First-principles data

r2SCAN+rVV10 run on α-cristobalite SiO2(101) surface with 4.9 single silanol groups per nm², loss peak (mostly the O-H stretch of weakly hydrogen-bonded OH bonded to Si; the higher in wavenumber of 2 such) in the infrared difference spectrum (after less before, reacting groups only, field normal to the surface, 20 cm-1 line width) of the step O-SiMe3* + ZrCl4 → O-ZrCl3* + SiMe3Cl (earlier: SiMe3(NMe2) binds at O-H and loses NMe2 as HNMe2), 1.6 nm² supercell (remark: not checked against measurements; the product may have lower forms) finished: loss of infrared intensity per cell, expressed as that of a single line of equal height = 1.2 km/mol